Computed values

A (10-10) film of ZnO (about 11 Å thick) was studied in WC, where its ionization energy equals 6.0 eV.
Within HSE06@PBE, the (1 0 0) surface of ordered Na0.5Li0.5GaTe2 (space group I-4) (10.1 Å film) is found to have an EA of 3.4 eV.
The (1 0 0) surface of TiMo5 (space group P2/m) (8.2 Å film) was studied in PBEsol, where its E_vac − E_F equals 3.9 eV.
A freestanding sheet of ordered GeS0.5Se0.5 was studied in PBE0@PBE, where its EA equals 2.7 eV.